First-principles data

Crystal	Space group	Functional	Result
SmTaO₄ (samarium orthotantalate)	P2₁/c, monoclinic	r²SCAN	electronic permittivity 4.64; lowest optical vibration at Γ 55 cm⁻¹; highest vibration at Γ, with the longitudinal shift 864 cm⁻¹; mean frequency of the polar vibrations 149 cm⁻¹
NbTi₂O₂N₃	Cmcm, orthorhombic	GGA-PBEsol	electronic permittivity 10.76; lowest optical vibration at Γ 116 cm⁻¹; highest vibration at Γ, with the longitudinal shift 818 cm⁻¹; static birefringence 4.31; lowest polar vibration 157 cm⁻¹
TiGeO₄	P2₁2₁2, orthorhombic	GGA-PBEsol	electronic permittivity 6.20; lowest optical vibration at Γ 161 cm⁻¹; highest vibration at Γ, with the longitudinal shift 793 cm⁻¹; mean frequency of the polar vibrations 257 cm⁻¹
Mo₂Nb₂O₁₁	C2, monoclinic	r²SCAN	electronic permittivity 5.00
Ti₂MgCaN₄	R-3m, rhombohedral	r²SCAN	electronic permittivity 10.51; lowest optical vibration at Γ -82 cm⁻¹; highest vibration at Γ, with the longitudinal shift 697 cm⁻¹
TaNS	Pmmn, orthorhombic	r²SCAN	electronic permittivity 9.48
CsSeCN	P4/nmm	r²SCAN	electronic permittivity 2.88
BiSeI (bismuth selenide iodide)	C2/m, monoclinic	r²SCAN	electronic permittivity 8.00
K₃SbS₄ (potassium tetrathioantimonate)	I-43m, cubic	r²SCAN	electronic permittivity 3.81
SnKAs	R3m, rhombohedral	HSE06+D3	electronic permittivity 8.48; lowest optical vibration at Γ 94 cm⁻¹; highest vibration at Γ, with the longitudinal shift 232 cm⁻¹
α-barium aluminum pentafluoride	-	r²SCAN	electronic permittivity 2.21; lowest optical vibration at Γ 42 cm⁻¹; highest vibration at Γ, with the longitudinal shift 734 cm⁻¹
Zn₂Li₃NaCl₈	P2₁/m, monoclinic	r²SCAN	electronic permittivity 2.78
Pb₂SiSe₄	Pnma, orthorhombic	r²SCAN	electronic permittivity 9.28
Ba₅Se₃Cl₄	R-3m, rhombohedral	r²SCAN	electronic permittivity 3.77
ZrCuLiS₃	Cm, monoclinic	r²SCAN	electronic permittivity 8.91
BiTaO4	P-1	HSE	electronic permittivity 5.11; lowest optical vibration at Γ 47 cm⁻¹; highest vibration at Γ, with the longitudinal shift 929 cm⁻¹